Computed values

At the r2SCAN+rVV10 level, polar o-HfO2 co-doped on the cation sublattice with Si (3.12%) and Ti (3.12%) (zero stress, single Hf30SiTiO64 SQS, single domain, axis 1 ∥ long axis, axis 3 ∥ P (fluorite reference)) shows a clamped-ion piezoelectric constant e33 of 0.59 C/m², an internal-strain part of the piezoelectric constant e33 of -2.39 C/m² and a clamped-ion elastic constant C33 of 462 GPa.
According to RPBE//r2SCAN+rVV10, the removal of one surface atom as SiBr(g) on Si(110), with one H on each top Si atom, after replacing 7.2 H per nm² by Br (1.25 nm² cell) (remark: not checked against measurements; a rebuilt layer, which a real surface needn't reach; an upper bound) has a removal energy (at the easiest site found, with any ligands taken from the surface) of 4.34 eV.
At the optB88-vdW//rev-vdW-DF2 level, the reaction Mo(CH2CHCH2)Cp(CO)* → Mo(CH2CHCH2)(Cp)* + CO* on Mo(111) (remark: the same calculation in rev-vdW-DF2 missed its lab check) shows an activation barrier from the adsorbed reactant of 0.01 eV.
According to PBEsol, Sc,Ta co-doped antipolar orthorhombic Pbca ZrO2 with 3.12% Sc and 3.12% Ta on the cation sites (zero pressure, one Zr30ScTaO64 SQS) (remark: not checked against measurements) has a shortest edge of the pseudocubic cell of 5.014 Å, a middle edge of the pseudocubic cell of 5.065 Å and a longest edge of the pseudocubic cell of 5.241 Å.